Computed values

When cubic ScAuSi (scandium gold silicide) (F$\bar{4}$3m, no. 216) (temperature: 300) is calculated with Boltzmann equation in PET-MAD, on a structure that the potential relaxed and DFT didn't, the average κ$_L$ at 300 K (MLIP, BTE) is 11.99 W/m-K, the largest eigenvalue of the κ$_l$ tensor at 300 K (MLIP + BTE) is 11.99 W/m-K, the lattice contribution to the thermal conductivity at 300 K, minimized over direction (Boltzmann equation, ML interatomic potential) is 11.99 W/m-K, the ratio of maximum to minimum directional lattice thermal conductivity at 300 K from the Boltzmann transport equation with a machine learning interatomic potential is 1.00, the average lattice thermal conductivity without isotope scattering at 300 K from the Boltzmann transport equation with a machine-learned interatomic potential is 12.04 W/m-K and the mean ratio of phonon linewidth to phonon frequency at 300 K from the Boltzmann equation with MLIP force constants is 0.85 %.